Simulation summary

the reaction RuCl2(CO)2* → RuCl2(CO)* + CO* on Al-terminated RuAl(100); RPBE//rev-vdW-DF2 (remark: this method puts whole depositions too far uphill); reaction energy (each species adsorbed separately): 0.53 eV
adsorbate-free α-Al2O3(0001), etch step (*F)2(*O)3AlF → the surface without it + AlF3(g) (AlF3 leaving; once the site has reacted with 3 HF), 1.37 nm² supercell; RPBE//r2SCAN+rVV10 (remark: not checked against measurements; it's only for a move to another site; other bonds change too); reaction energy (to the adsorbed products, before desorption): 1.11 eV
the reaction SiH2F2* → SiH2F* + F* on Ir(211); rev-vdW-DF2 (remark: not checked against measurements; a pose with a barely broken bond is lower); reaction energy (each species adsorbed separately): -0.09 eV
reaction Mo(CH2CHCH2)Cp(CO)2* + O* → Mo(cyclo[CCHCHCHCH])(CH2CHCH2)(CO)2* + OH* on Mo(110); rev-vdW-DF2 (remark: this method puts whole depositions too far uphill); reaction energy (each species adsorbed separately): 0.43 eV
Ti(NH2)F4* → TiF4* + NH2* on N/Ti-terminated TiN(100); optB88-vdW//rev-vdW-DF2 (remark: this method puts whole depositions too far uphill); reaction energy (each species adsorbed separately): 0.46 eV
unpassivated Rh(111) surface, reaction Si2H6 → SiH3* + SiH3* (dissociative adsorption), 0.99 nm² supercell; RPBE//r2SCAN+rVV10 (remark: not checked against measurements; its electronic state is in doubt; other bonds change too; r2SCAN+rVV10's magnetism here may be an artefact); reaction energy (from the separated reactants to the product): -4.25 eV
the reaction Co(CH3NC(CH3)NCH2)(Me-amd)* → Co(Me-amd)* + CH3NC(CH3)NCH2* on Co/Si-terminated CoSi(100), Me-amd: N,N'-dimethylacetamidinate; r2SCAN+rVV10//rev-vdW-DF2 (remark: this method puts whole depositions too far uphill; the energy of spin polarization is rev-vdW-DF2's; the slab's lower magnetic state isn't used); reaction energy (each species adsorbed separately): 0.12 eV
the reaction CHNH* → CNH* + H* on N-terminated ε-TaN(10-11); optB88-vdW//rev-vdW-DF2 (remark: not checked against measurements); reaction energy (each species adsorbed separately): 0.23 eV
the reaction CH3NCCH2* → CH3NCCH* + H* on Sc/Si-terminated ScSi(010) (axes c < a < b); rev-vdW-DF2 (remark: not checked against measurements); reaction energy (each species adsorbed separately): -0.14 eV
amorphous SiO2 with 4.1 OH per 100 Å² of surface, reaction [C2H3O2]* + Ru(cymene)(chd) → [C2H3O2]Ru(cymene)* + chd (Ru(cymene)(chd) = (1,3-cyclohexadiene)(p-cymene)ruthenium) at a full inhibitor layer of acetic acid (bound by AcOH + OH* → C2H3O2* + H2O; 3.4 per nm²), surface cell area 1.45 nm²; HSE06-D3(BJ)//r2SCAN+rVV10 (remark: not checked against measurements; one patch of a glass that a learned potential made; the slab has a lower form); reaction energy (from the separated reactants to the separated products): 2.97 eV
SiHCl3(a) → SiHCl2(a) + Cl(a) step on the C49-TiSi2(021) slab terminated by Si (bulk cell with a < c < b); RPBE//rev-vdW-DF2 (remark: not checked against measurements); reaction energy (each species adsorbed separately): -0.69 eV
m-HfO2(-111) surface with mixed hydroxylation, 2.3 bridging and 2.3 terminal OH per nm², reaction O-H* + O-MoO2Cl* → (O)2MoO2* + HCl (later ligand exchange; following O-H* + MoO2Cl2 → O-MoO2Cl* + HCl; the grafted Mo is bonded to two O of the surface), 1.31 nm² supercell; RPBE//r2SCAN+rVV10 (remark: not checked against measurements); reaction energy (to the separated products): 1.05 eV; reaction energy (to the separated products, at the best site found): 0.91 eV; reaction energy (to the adsorbed products, before desorption): 2.41 eV